DFT results

bare InP(110) surface, surface In atom (bonded to 3 P, and to F of the adsorbate; 0.3 Å below the adsorbate-free surface's top heavy atom) beside reacted ClF3 (split into Cl (on In and P), 2 × F (on In) and F (on P)), surface concentration Γ = 0.68 nm⁻² by r2SCAN ΔSCF on r2SCAN+rVV10 geometries (remark: its lab check passed, but had no case like this; its calibration, in a metal, may not carry over; other products may be lower) → core-level In 3d5/2 binding energy (from the vacuum level of the adsorbate-free surface, calibrated to one measured line) 449.36 eV
clean Cu(111) surface, In atom (bonded to 3 C, and to 3 Cu of the surface) of intact adsorbed InCp, surface concentration Γ = 1.14 nm⁻² by PBEsol ΔSCF on r2SCAN+rVV10 geometries (remark: its lab check passed, but had no case like this; its calibration, in a metal, may not carry over) → core-level In 3d5/2 binding energy (from the Fermi level, calibrated to one measured line) 444.27 eV
OH-terminated α-cristobalite SiO₂(101) bearing 4.9 single Si–OH groups per square nanometer, In atom (in C6H18ClInSbSi2; bonded to Cl and Sb, and to 2 O of the surface) of the adsorbed product of the step O-InCl2* + Sb(SiMe3)3 → O-InCl(Sb(SiMe3)2)* + SiMe3Cl (earlier: InCl3 monomer binds at O-H and loses Cl as HCl), surface concentration Γ = 0.61 nm⁻² by PBEsol ΔSCF on r2SCAN+rVV10 geometries (remark: its lab check passed, but had no case like this; its calibration, in a metal, may not carry over; the product may have lower forms; less sure, as electrons probably drifted into a level that the hole pulls down) → core-level In 3d5/2 binding energy (from the vacuum level of the adsorbate-free surface, calibrated to one measured line) 450.70 eV
amorphous InGaZnO₄ with 6.9 OH groups/nm², In atom (bonded to 3 N, and to O of the surface) of intact adsorbed In(NMe2)3, surface concentration Γ = 0.86 nm⁻² by PBEsol ΔSCF on r2SCAN+rVV10 geometries (remark: its lab check passed, but had no case like this; one small patch, and a learned potential made the glass; the surface is metastable, as it has a lower form; its calibration, in a metal, may not carry over) → core-level In 3d5/2 binding energy (from the vacuum level of the adsorbate-free surface, calibrated to one measured line) 449.98 eV
pristine bixbyite-type In₂O₃(111), surface In atom (bonded to 5 O, and to O of the adsorbate; 0.9 Å below the adsorbate-free surface's top heavy atom) beside intact adsorbed acetic acid, surface concentration Γ = 0.56 nm⁻² by PBEsol ΔSCF on r2SCAN+rVV10 geometries (remark: its calibration, in a metal, may not carry over; at best metastable, as a reacted form is lower) → core-level In 3d5/2 binding energy (from the vacuum level of the adsorbate-free surface, calibrated to one measured line) 449.09 eV